Calculated properties

crystal; symmetry; system; method; atomic volume [Å³ per atom]
spinel Ga₂MgO₄; Fd-3m, No. 227; under 3 GPa; GFN1-xTB (tight binding); 10.7
HfSi₆C₄Ge₃; R3m, No. 160; -; DFT (PBE); 14.8
CdMgSe₂; P3m1, No. 156; P3m1 atomic arrangement with 25% mixed pairs; PET-OMat-S (machine-learned potential); 28.4
InBAsSb; R3m, No. 160; -; PBEsol+D3(BJ); 22.0